Within PBEsol, C2 S1 Ta3 (space group P6_3/mmc, #194) is found to have a density of 13.48 g/cm³, a mean NN distance of 2.258 Å, a unit-cell parameter a of 3.151 Å, a c-axis length of 17.16 Å and a mean distance d_avg of the 6 nearest atoms from the C site of 2.209 Å. Within r²SCAN, Al4 In2 N3 Sb3 (space group P3m1, #156) is found to have a density of 4.984 g/cm³, a mean NN distance of 2.211 Å, a unit-cell parameter a of 3.845 Å, a c-axis length of 19.38 Å and a mean distance d_avg of the 4 nearest atoms from the Sb site of 2.602 Å. Within HSE06, B1 Ca2 H1 N2 (space group R-3m, #166) is found to have a density of 2.111 g/cm³, a mean NN distance of 1.901 Å, a unit-cell parameter a of 3.766 Å, a c-axis length of 23.06 Å and a mean distance d_avg of the 3 nearest atoms from the Ca site of 2.327 Å. As measured, B1 Ca2 H1 N2 (orthorhombic, Pnma) has a density of 2.365 g/cm³ (calculated from X-ray cell). Within r²SCAN, ordered In0.25Al0.75P0.75As0.25 (space group P3m1, #156) is found to have a density of 3.375 g/cm³, a mean NN distance of 2.407 Å, a unit-cell parameter a of 3.973 Å, a c-axis length of 13.09 Å and a mean distance d_avg of the 4 nearest atoms from the In site of 2.511 Å. Cu1 Ti1 Zr2 (space group P4/mmm, #123) was studied in r²SCAN, where its density equals 6.508 g/cm³, its mean NN distance equals 2.894 Å, its unit-cell parameter a equals 3.099 Å, its c-axis length equals 7.808 Å and its mean distance d_avg of the 8 nearest atoms from the Cu site equals 2.853 Å. ordered MgHfAs1.5P0.5 (space group Pm, #6) was studied in r²SCAN, where its density equals 6.843 g/cm³, its mean NN distance equals 2.688 Å, its unit-cell parameter a equals 6.613 Å, its b lattice parameter equals 3.816 Å, its c-axis length equals 6.729 Å and its cell angle beta (conventional cell) equals 109.1 °. Within r²SCAN, Ag6 In1 Sn1 (space group P-6m2, #187) is found to have a density of 9.830 g/cm³, a mean NN distance of 2.942 Å, a unit-cell parameter a of 5.996 Å, a c-axis length of 4.779 Å and a mean distance d_avg of the 12 nearest atoms from the Ag site of 2.971 Å. Within r²SCAN, Au2 Cd1 Se4 Sn1 (space group I-42m, #121) is found to have a density of 7.066 g/cm³, a mean NN distance of 2.605 Å, a unit-cell parameter a of 6.053 Å, a c-axis length of 12.07 Å and a mean distance d_avg of the 4 nearest atoms from the Au site of 2.600 Å.